Simulation summary

formula; case; functional; remark; Bader charge of Si (ground state) [e]; Bader charge of Si (with the core hole, counting its charge) [e]
a-SiO2 (4.1 Si-CH3/nm²); "surface Si atom (bonded to 2 O and C, and to F of the adsorbate; 1.9 Å below the adsorbate-free surface's top heavy atom) beside reacted F2 (split into F (on Si) and CH3F (with CH3 from the slab, with no bond to the surface)), coverage 0.69 × 10¹⁴ cm⁻²"; r2SCAN on r2SCAN+rVV10 geometries; "one small patch, and a learned potential made the glass; other products may be lower"; 3.13; 3.05